DFT results

## clean wz-ZnO(10-10) surface, Cl atom (in BCl2; bonded to B, and to Zn of the surface) of reacted BCl3 (split into BCl2 (on O and Zn) and Cl (on Zn)), adsorption density 0.75 nm⁻²
r2SCAN+rVV10 results
remark: other products may be lower
bond length d(Cl-B): 1.82 Å
adsorbate–surface Cl–Zn bond length: 2.53 Å
Δz above the uppermost heavy atom of the adsorbate-free surface: 2.0 Å

## α-Al2O3, N_O, total magnetization (μB): 0 for q = +3, 1 for q = +2
HSE06 results
remark: it has rearranged away from the named sites; a lower electronic state was found; such barriers missed their lab check, and real ones can be far lower
height of the crossing point above the initial-state minimum in the configuration coordinate diagram, hole capture at q = +2: 0.52 eV

## bare m-WO3(001) surface, etch step CH2F2(g) → CH2F (on 1 O) + F (on 1 W) (CH2F2 breaking its C-F bond), A = 1.08 nm² per surface cell
transition-state theory on rev-vdW-DF2//r2SCAN+rVV10 results
remark: not checked against measurements
common logarithm of the reaction frequency per free site in s⁻¹ at 25 °C, gas supplied at 1 Torr: -14.6
common logarithm of the reaction frequency per free site in s⁻¹ at 250 °C, gas supplied at 1 Torr: -8.0
common logarithm of the reaction frequency per free site in s⁻¹ at 600 °C, gas supplied at 1 Torr: -4.3
lg(k/s⁻¹) at 25 °C, reactant already adsorbed: -10.4
lg(k/s⁻¹) at 250 °C, reactant already adsorbed: -0.9
lg(k/s⁻¹) at 600 °C, reactant already adsorbed: 4.1

## Re (P6_3/mmc)
PBEsol on rescaled r2SCAN geometries results
remark: not checked against measurements
bulk Sharvin conductance per unit area in the [1-210] direction at 300 K: 1.16 ×10¹⁵ S/m²

## added chlorine atom in amorphous TiSi, in one cell, at the highest saddle of the easiest endless path, with nearby atoms Ti 2.22, Ti 2.43, Si 2.53, Ti 2.75 Å away, without zero-point energy
r²SCAN results
remark: not checked against measurements; a saddle's energy may be too low, if the glass itself settled; an unconverged hop may be higher; for H in metallic glasses such barriers are mostly above the measured ones; a learned potential made the glass
activation energy for permeation per atom relative to Cl2 gas: 1.95 eV

## Sr-substituted polar orthorhombic Hf0.5Zr0.5O2 with Sr on 3.12% of cation sites and 1.56% of the O sites vacant to compensate it, -2% biaxially strained (111) film, disorder represented by a single Zr16Hf15SrO63 SQS, concerted polarization flip via Pbcm as the oxygens pass between cations from one side of their plane to the other
r2SCAN+rVV10 results
saddle-point volume per cation site: 32.53 Å3
calculated Eg (at the transition state): 3.9 eV

## pristine W(110), B atom (in B2H5; bonded to 3 H and B, and to 3 W of the surface) of the adsorbed product of the step B2H6 → H* + B2H5* (B2H6 dissociates at its B-H bond), adsorption density 0.88 nm⁻²
r2SCAN ΔSCF on r2SCAN+rVV10 geometries results
remark: not checked against measurements; the product may have lower forms
B 1s binding energy shift with respect to B bound to 4 H and another B in gaseous B2H6 (adsorbate-free surface's work function added): -2.26 eV
ΔBE_initial(B 1s) vs B bonded to 4 H and B in gas-phase B2H6 (adsorbate-free surface WF added): 1.65 eV
B 1s binding-energy shift due to final-state screening (relative to B with bonds to 4 H and B in B2H6 vapour, after adding the adsorbate-free surface's work function): -3.91 eV

## N_O defect near the interface between amorphous SiO2 and the amorphous InGaZnO4 beneath it, 0.3 Å into the amorphous SiO2 from interface 1, at a site bonded to 1 In + 1 Si + 1 Zn, Fermi level at the VBM of amorphous InGaZnO4, against N2 molecules and O2 molecules
HSE06 results
remark: one site in one model; includes a wider rearrangement of the stack; not checked against measurements
ΔHf (q = +1): 2.79 eV

## AlCl3* → AlCl2* + Cl* on Al3Ti(110), Al-terminated, 3.6 CH3CH(CH3)O nm⁻² precoverage, lateral cell area: 1.4 nm²
rev-vdW-DF2 results
remark: this method missed its lab check on clean surfaces' barriers; the layer rearranges into a higher form than its reference, and a lower one may exist; no saddle was found on the path
highest energy on the proposed pathway, relative to the vapor-phase reactant: -1.79 eV
change in peak energy of the proposed reaction pathway from the clean surface, both referenced to the gas phase: 0.03 eV

## α-cristobalite SiO2(101) with 4.9 single silanols per nm², band of the O-H stretch of hydrogen-bonded OH bonded to Si (the lower in wavenumber of 2 such; one mode per cell) at the reacting site after the step Sn-O-H* + HfCl4 → Sn-O-HfCl3* + HCl (earlier: SnCl4 binds at O-H and loses Cl as HCl, then H2O replaces the grafted group's Cl with OH, releasing HCl (three times)), 1.6 nm² cell
r2SCAN+rVV10 results
remark: such values missed their lab check in r2SCAN+rVV10; the product may have lower forms; rough for a hydrogen-bonded group
anharmonic wavenumber estimated from a Morse potential: 3361 cm^-1

## CO adsorbed on Al/Cu-terminated η2-CuAl(001) (axes b < c < a)
rev-vdW-DF2 results
shortest adsorbate-to-substrate C–Al bond distance: 2.01 Å
C–O bond length in the adsorbate: 1.15 Å

## ZnF2(110) plus one ZnF2 unit, ligand transfer F* + BCl3 → Cl* + BFCl2, which hands Cl to the added Zn atom (originally bonded to 5 F), A = 1.65 nm² per surface cell
HSE06-D3(BJ)//r2SCAN+rVV10 results
remark: r2SCAN+rVV10 missed its lab check on barriers; the product has a lower form
overall energy barrier, desorption included (largest energy rise from any state to any later state): 0.74 eV

## bare Ru(0001), surface Ru atom (bonded to 9 Ru, and to N of the adsorbate; 0.1 Å above the adsorbate-free surface's top heavy atom) beside intact adsorbed HNEt2, coverage 0.99 per nm²
PBEsol ΔSCF on r2SCAN+rVV10 geometries results
remark: its lab check passed, but had no case like this
Ru 3d5/2 core-level binding energy relative to EF (calibrated against one experimental peak): 279.84 eV
Ru 3d5/2 BE shift from the substrate signal: -0.15 eV

## α-Ga2O3 (R-3c) with a 3.12% Ti fraction on the Ga sublattice (1.3×10²¹ cm⁻³), neutral dopants repeated periodically, r2SCAN lattice constants of the undoped host, site symmetry 1, SOC neglected
HSE06 on r2SCAN geometries results
remark: not checked against measurements; another form is close in energy, and other methods may prefer it
mean energy of the second-lowest minority-spin Ti d level in the conduction band above the valence band edge: 7.87 eV
E_min − E_VBM of the second-lowest minority-spin Ti d level in the conduction band: 7.73 eV
top of the second-lowest minority-spin Ti d state within the conduction band, measured from the VBM: 8.05 eV
electron occupancy of the next-to-lowest minority-spin Ti d level lying in the conduction band: 0.0 %
Ti projection of the second-lowest Ti d level in the minority-spin conduction band: 47 %

## vitreous InGaZnO4, reaction In-O + H2 → In-H + H-O of one molecule with one In-O bond, one scissile bond of 2.2 Å picked for a low-energy TS, attacked In centre bearing 5 O, departing O bearing 2 Zn and 2 In at 103°, 104° and 105° to the scissile bond
PBE0-D3(BJ) on r2SCAN+rVV10 geometries results
remark: barely checked against measurements; a learned potential made the glass; other bonds change too; probably about 0.2 eV too low, to judge by coupled cluster on molecules; the search is unsure in glasses with a metal; reducing the cations instead may be far more favourable; includes a lasting rearrangement of the glass
energy of the activated complex relative to the free gas and the bare glass: 0.99 eV

## GaAs, H_i–O_As complex, total magnetic moment 1 μB for q = +1 and 0 μB for q = 0, metastable configuration at q = 0
r2SCAN + one-dimensional multiphonon theory with HSE06 coupling results
remark: one charge is never the lowest (negative U); it has rearranged away from the named sites; one vibration describes it poorly; other routes probably dominate; such values missed their lab check badly, and real capture can be far faster
electron capture cross section by direct multiphonon emission at 300 K for the defect in charge state +1: 2.5e-15 cm²